DFT results

With vdW-DF-cx, we obtain for NbSe2Te2Tl in P-6m2, #187 a density of states within about 0.2 eV of the Fermi energy of 1.108 states/eV per atom.
Calculations on AgCuNiPt in Pmmm, #47 with DFT (PBEsol) (remark: doubtful: the average over energy may be far from the value at the Fermi level itself, and can even change the other way) yield a density of states within about 0.2 eV of the Fermi energy of 0.666 states/eV per atom.
With DFT (PBE), we obtain for Ga3PtY in I-4m2, #119 a density of states within about 0.2 eV of the Fermi energy of 0.432 states/eV per atom.
Calculations on Al3GePd3Pt in R3, #146 with DFT (PBEsol) yield a density of states within about 0.2 eV of the Fermi energy of 0.229 states/eV per atom.